Computed values

Q: What does r2SCAN give for hafnium at the (112̄2)[11̄00] symmetric tilt grain boundary in hcp ruthenium (solute on the most highly compressed Ru site, 0.95 nm² of boundary per solute atom) (remark: this method missed its lab check)?
A: The segregation energy ΔE_seg from a bulk Ru substitutional site (negative if bound) is -0.02 eV.